First-principles data

We ran r²SCAN+rVV10 on the band of the symmetric C-H stretch of CH2 bonded to C and N (mixed with the symmetric C-H stretch of CH3 bonded to C; one mode per cell) at the reacting site after the step O-H* + SiMe3(NEt2) → O-SiMe2(NEt2)* + CH4 on α-cristobalite SiO2(101) with 4.9 single silanols per nm² (1.6 nm² cell) (remark: such values missed their lab check in r2SCAN+rVV10; the product may have lower forms) and found that its harmonic vibrational frequency is 3030 cm⁻¹, its band position with Morse anharmonic correction is 2902 cm⁻¹ and its ν̃_harm with H replaced by ²H is 2205 cm⁻¹.